| crystal | symmetry | system | method | remark | result |
|---|---|---|---|---|---|
| low-density amorphous InGaZnO4 (5.24 g/cm³) | - | O atom (bonded to 2 Ga and 1 Zn at 1.82 to 2.07 Å), defect-free, quenched sample 2 | r²SCAN | such values missed their lab check; a learned potential made the glass; the sign means little, as η is near 1 | nuclear quadrupole coupling constant C_Q of ¹⁷O -4.69 MHz; asymmetry parameter of the nuclear quadrupole interaction 0.93 |
| amorphous InGaZnO_x (In/Ga/Zn molar ratio 1/1/2) | - | O atom (bonded to 2 In, 1 Ga and 1 Zn; 3.03 Å from the defect) at an O vacancy holding two H (charge 0; as two H on metals; the missing O was bonded to 1 In, 1 Ga and 2 Zn; nearest metals In at 1.9 Å, Zn at 2.4 Å, Zn at 2.4 Å, Ga at 2.7 Å and Zn at 3.4 Å) | LAK on r2SCAN geometries | such values missed their lab check; a learned potential made the glass; includes a lasting rearrangement of the glass | nuclear quadrupole coupling constant C_Q of ¹⁷O -3.59 MHz |
| sapphire (alumina) | - | nitrogen–carbon defect pair (N(O)–C(O)), charge +1, spin 1, about C1 symmetry, nucleus: Al with 4 O at 1.75 to 2.18 Å, 1 N at 1.90 Å and 1 C at 2.02 Å, 2.02 Å from the atom with the most spin | r2SCAN on HSE06 geometries | the ground state is unsure; the isotropic part lacks core polarization | isotropic ²⁷Al HFCC -17.5 MHz; ²⁷Al anisotropic hyperfine constant b (A∥ = a + 2b) 3.91 MHz |
| OH-terminated amorphous Ta2O5 (4.7 OH nm⁻²) | - | reaction O-H* + HfCpCl3 → O-Hf(C5H5)Cl2* + HCl (HfCpCl3 = trichloro(cyclopentadienyl)hafnium), 1.27 nm² cell, gas at 10 Pa | transition-state theory on optB88-vdW//r2SCAN+rVV10 | not checked against measurements; one patch of a glass that a learned potential made; other bonds change too; the slab has a lower form; with estimated vibrations | activation energy from the local Arrhenius slope for gaseous product desorption at 250 °C 0.56 eV; decadic logarithm of the rate constant for release of the gaseous product from the surface in s⁻¹ at 250 °C 10.7 |
| wurtzite AlN | P63mc | As on N's site, in its lowest form at each charge | r²SCAN | the spin is unsure; not checked against measurements | trace of the relaxation volume tensor for q = +2, E_F at the VBM 16.4 Å3; Ω_rel for q = +2 with E_F at the conduction-band minimum 29.9 Å3; dE_f/dε_∥ ((001) biaxial strain, tension positive, charge state +2, E_F = E_VBM) -199 meV/%; rate of change of the formation energy with uniaxial-stress tensile strain along [100], q = +2, Fermi energy at the valence band edge, lowest value over orientations -94 meV/%; upper limit over orientations of the formation energy vs. tensile strain slope, uniaxial stress along [100], charge +2, Fermi energy at the valence band edge -24 meV/% |
| bare (001) surface of C54-TiSi2 | - | surface Si atom (bonded to 3 Si and 4 Ti, and to C of the adsorbate; 0.1 Å above the adsorbate-free surface's top heavy atom) beside intact adsorbed pyrrole, coverage 0.64 per nm² | r2SCAN+rVV10 | the thin slab distorts; the surface is metastable, as it has a lower form | length of the shortest silicon–silicon bond 2.53 angstrom; largest bonded Si–Si distance 2.59 angstrom; smallest bonded Si–Ti distance 2.66 angstrom; longest Si–Ti bond length 3.06 angstrom; silicon–carbon bond distance to the adsorbate 2.02 angstrom |
| Hf(OMe)4 adsorbed on 4H-SiC(0001), with one OH on each top Si atom | - | coverage 1.02 per nm², intact | r2SCAN+rVV10 | an idealized termination | total Bader charge summed over the adsorbate atoms, net of nuclear charge 0.06 e; shift in the local vacuum level above the surface upon adsorption 0.12 eV |
| F⁻ attack on a SiH(GeH3)(OH)-GeH3 cluster representing SiGe with Si–Ge bond rupture in aqueous medium | - | 3 further explicit waters, etchant at 1 mol/L, associative path | ωB97M-V/C-PCM//B3LYP-D4 | this method missed its lab check; the change with temperature is unreliable; ωB97M-V's barriers for Ge and SiGe are far above those from measured etch rates | base-10 logarithm of the per-bond Eyring rate in s⁻¹ at 80 °C and an etchant concentration of 1 mol L⁻¹ 6.5 |
| gaseous SiMe3⁻ | - | singlet, anion of: trimethylsilyl radical | ωB97X-D3(BJ) | - | Si partial atomic charge (Hirshfeld) -0.18 e; sum of Hirshfeld atomic charges within each CH3 ligand -0.27 e |
| diffusion of the Al vacancy along the Σ3 (111)[1-10] symmetric tilt grain boundary in CsCl-type RuAl | - | - | GGA-PBEsol | not checked against measurements; not relaxed in its magnetic state | lowest-direction migration energy relative to bulk -0.36 eV; migration barrier in the easiest direction minus the bulk's, plus the segregation energy -1.70 eV |
| interstitial Na atom in low-density a-SiO2 | - | charge 0, mean over cells' lowest sites | PBEsol on r2SCAN geometries | not checked against measurements; the glass is a bond-switching model; charge or spin leaves the guest in some cells | insertion energy relative to bulk Na 0.75 eV; solution energy relative to an isolated Na atom -0.41 eV |
| isolated V⁰–Se⁰ atom pair | - | lowest electronic state found, relative to the separate atoms | scalar-relativistic CCSD(T) | not checked against measurements | interatomic potential at 1.6 Å 4.306 eV; interatomic potential at 1.8 Å -1.210 eV; interatomic potential at 2 Å -3.246 eV |